compound; symmetry; system; method; result
HfSnS4 (hafnium tin sulfide); Pmma; -; DFT-r2SCAN; energy relative to the I-4m2 ordering -1.803 meV per atom
delafossite CuAlO2; R-3m; +1.6% equibiaxial strain in (0001); DFT-r2SCAN; "total energy per atom referenced to zero strain 5.018 meV per atom; average in-plane stress (tensile positive) 5.606 GPa"